Calculated properties

A C atom (in C2H6, which has no bond to the surface; bonded to 3 H and C; one of 2 alike) of reacted InMe3 (split into CH3ClIn (with Cl from the slab, on Si) and C2H6 (with no bond to the surface)) on chlorine-passivated Si0.5Ge0.5(100)-2×1 surface (one Cl on each dimer atom) (areal coverage of 0.82 per square nanometer) was studied in PBEsol ΔSCF on r2SCAN+rVV10 geometries (remark: its lab check passed, but had no case like this; one random arrangement of the alloy; other products may be lower), where its C 1s binding energy (referenced to the vacuum level of the adsorbate-free surface, calibrated to one measured line) equals 289.67 eV. A C atom (in C6H13O3V; bonded to 3 H and C; C-C 1.52 Å; one of 2 alike) of the adsorbed product of the step O-VO(OiPr)2* + H → O-VO(OiPr)(OCMe2)* + H2 (earlier: VO(OiPr)3 binds at O-H and loses OiPr as iPrOH) on α-cristobalite SiO2(101) with 4.9 single silanols per nm² (coverage 0.61 per nm²) was studied in r2SCAN ΔSCF on r2SCAN+rVV10 geometries (remark: its lab check passed, but had no case like this; the product may have lower forms), where its C 1s binding energy (referenced to the vacuum level of the adsorbate-free surface, calibrated to one measured line) equals 289.78 eV.